* (101) surface of α-cristobalite SiO2 with 4.9 Q³ silanols per nm², reaction O-H* + SiCl4 + NMe3 → O-SiCl3* + NMe3·HCl (first ligand exchange), 1.63 nm² cell: HSE06-D3(BJ)//r²SCAN+rVV10 (remark: r2SCAN+rVV10 missed its lab check on barriers; a lower path may exist) intrinsic activation energy (adsorbed state to transition state) 0.78 eV, ETS relative to the separated reactants -0.64 eV, back-reaction barrier from the surface-bound products 2.05 eV, effective barrier with desorption included (largest climb from any state to a later one along the reaction path) 1.46 eV
* H-capped Ge(111) surface, one H per top-layer Ge atom, reaction Ge-H* + Si2Cl6 → Ge-Si(SiCl3)Cl2* + HCl (ligand exchange on a hydrogen-ended surface; SiCl3 = trichlorosilyl), 1.25 nm² cell: HSE06-D3(BJ)//r²SCAN+rVV10 with a ωB97M-V cluster correction (remark: not checked against measurements) ΔE‡ (from the adsorbed state) 2.39 eV, transition state energy with respect to the isolated reactants 1.86 eV, reverse barrier height with respect to the products in their adsorbed state 1.90 eV, overall reaction barrier, maximum energy rise from any state to a subsequent state, including product desorption 2.39 eV